An O atom (bonded to 1 H at 0.98 Å and 2 Al at 1.78 to 1.94 Å; bonded to the added H; 1.1 Å into the amorphous Al2O3 from the interface) at a regular Sn-Al bond with added H (charge +1; 0.3 Å into the SnO from the interface) in a stack of amorphous Al2O3 on SnO(001) was studied in r²SCAN ΔSCF on HSE06+D3(BJ) geometries (remark: atoms' shifts narrowly missed their lab check; one small model of the interface; the passivant doesn't stay bonded at the defect; the named bond stays whole, and another breaks; includes this model's interface dipole), where its core-level O 1s binding-energy shift (relative to the mean line inside the SnO without the defect) equals 3.62 eV.